Compound; Symmetry; Case; Functional; Remark; Result
rhombohedral C₃I₃N₃; R3̄c; at 3 GPa; rVV10; -; mean atomic volume 18.9 Å³/atom
monoclinic C₆HI₂N₃O₆; C2; -; r2SCAN+rVV10; doubtful; electron band mass 3.38 m_0
cubic MoAlNb₂; Fm3̄m; -; GGA-PBEsol; -; lowest ω_opt(Γ) (< 0 if imaginary) 122.9 cm⁻¹
orthorhombic Ir₄MnTa₃; Cmmm; -; r²SCAN; -; "calculated density 18.40 g/cc; avg. NN distance r_NN 2.691 angstrom; cell length a 7.496 angstrom; lattice parameter b 8.056 angstrom; c-axis length 4.084 angstrom; mean distance between the tantalum site and the 12 closest atoms 2.816 angstrom"
monoclinic In₄Se₃S₂; C2/m; -; PET-OMat-S (machine-learned potential); -; formation enthalpy -0.48 eV per atom
Ag3AsS4; Pmn21; at 0.5 GPa; r²SCAN; -; electron band mass 0.20 m_0
monoclinic ordered Ta₀.₅Nb₀.₅Ir₅; C2/m; -; SCAN+rVV10; -; calculated bandgap 0.00 eV
monoclinic Ag₃K₂CsC₆; C2/m; -; GGA-PBEsol; -; electron band mass 0.50 m_0
Ru2BiO6; P-31m; +3% biaxial strain in the (0001) plane, other dimensions held; GGA-PBEsol; -; "energy relative to the unstrained structure 24.96 meV atom⁻¹; average of the two in-plane principal stresses (tension taken as positive) 10.66 GPa"
orthorhombic titanium triselenide; Cmcm; -; rev-vdW-DF2; -; mean atomic volume 21.5 Å³/atom
cubic PtHfSr₂O₆; Fm3̄m; at 10 GPa; TASK; doubtful; electron band mass 0.42 m_0
trigonal ordered Hf₀.₂₅Zr₀.₇₅P; P3̄m1; -; r²SCAN; -; N(E) within ~0.4 eV of E_F 0.297 states/eV per atom
KNbO3; P4mm; +3.6% shear strain between [110] and [001]; r2SCAN0; -; calculated bandgap 4.43 eV
TiRuRhB; F-43m; -; GGA-PBEsol; -; mean atomic volume 11.9 Å³/atom
monoclinic CrBiCl₆; C2; -; HSE; doubtful: it includes the strain energy of another functional's geometry; formation enthalpy -1.21 eV per atom
triclinic C₆H₂B₂Cl₂O₄; P1̄; at 2 GPa; vdW-DF2; doubtful; hole eff. mass (directional harmonic avg.) 1.682 m_0
tetragonal ordered Cd₀.₄Mg₀.₆Te; I4̄m2; -; SCAN+rVV10; -; calculated min. direct gap 1.973 eV
tetragonal Mo₂Sr₃Se₇; I4/mmm; -; GGA-PBEsol; -; "N(E) within ~0.4 eV of E_F 0.670 states/eV per atom; spin polarization ratio near the Fermi energy 28.72 %; highest spin magnetic moment among all atomic sites 1.054 μB"
CdSnAs2; Ama2; -; GAM; -; mean atomic volume 31.2 Å³/atom
Ga3AlP4; Cm; -; PBEsol+D3; doubtful: it includes the strain energy of another functional's geometry; formation enthalpy -0.43 eV per atom
monoclinic ordered CuInSi₀.₅Ge₀.₅Se₄; C2; -; HSE; -; calculated min. direct gap 1.932 eV
CoSnBr6; R-3; -; MN15; -; highest spin magnetic moment among all atomic sites 2.579 μB
trigonal IrCo; P3m1; -; optB88-vdW; -; "N(E) within ~0.2 eV of E_F 1.083 states/eV per atom; mean Fermi velocity ⟨v_F⟩ 3.505 10⁵ m/s; spin polarization ratio near the Fermi energy -20.49 %; highest spin magnetic moment among all atomic sites 1.522 μB"
orthorhombic ordered Cu₃Si₀.₅Ge₀.₅; Pmm2; -; MACE-MPA-0 (machine-learned potential); -; mean atomic volume 12.4 Å³/atom